DFT results

Calculations on AgCd2GaTe4 in I-42m with HSE06 hybrid DFT yield a computed lowest direct bandgap of 1.41 eV. With DFT (PBEsol), we obtain for Zr3TiN4(01-18) in R-3m a vacuum work function of 2.48 eV. Calculations on KPaAs2 in R-3m with r2SCAN meta-GGA yield an incompressibility of 43 GPa. With r2SCAN meta-GGA, we obtain for CuZnCr4Se8 in F-43m a ρ of 5.62 g/cc, an energy above the lowest-energy combination of other phases of 5 meV/atom, a cohesive energy of 3.61 eV per atom and a N(EF) of 0.36 per eV per atom. Calculations on InAl4Sb5 in Imm2 with r2SCAN+rVV10 yield an incompressibility of 55 GPa. With r2SCAN meta-GGA, we obtain for Ti2MoAu in Fm-3m a ρ of 10.09 g/cc, an energy above the lowest-energy combination of other phases of 77 meV/atom, a cohesive energy of 4.90 eV per atom and a N(EF) of 0.98 per eV per atom. With r2SCAN meta-GGA, we obtain for Ag6SiF12 in P-1 a ρ of 5.56 g/cc, an energy above the lowest-energy combination of other phases of 13 meV/atom and a cohesive energy of 3.51 eV per atom. Calculations on antiperovskite Mg3AsN in Pm-3m with diffusion Monte Carlo on cohesion (with LDA's fixed nodes) yield a DMC atomization energy per atom of 3.32 eV per atom.